Simulation summary

Compound, Space group, Case, Theory, Remark, Formation energy [eV]
Li3Al2GaO6, C2/m, "point defect Vac_O× (site 2 of 2), vs. pure elements, 48 atoms/cell", DFT (r2SCAN), -, 6.42
SrBr2, Pnma, "neutral Br-on-Sr antisite, 24-atom cell, Br-rich", RPBE, doubtful: it includes the strain energy of another functional's geometry, 0.40
Hf3C2N, Immm, "point defect H_i×, vs. pure elements, 30 atoms/cell", PET-OMat-S (machine-learned potential), -, 1.29
Al8P4Sb3As, R3m, "point defect Al_P× (site 2 of 2), vs. pure elements, 32 atoms/cell", PBE+D3(BJ), doubtful: it includes the strain energy of another functional's geometry, 3.55